r2SCAN+rVV10 run on triclinic SiAs2Se5 (space group P-1) finished: crystallographic density Dx = 4.14 g/cc, energy above the convex hull of competing phases = 61 meV per atom, energy of cohesion = 3.27 eV/atom
r2SCAN run on trigonal ScGeBO5 (space group P31) finished: cell volume per atom = 10.3 Å^3/atom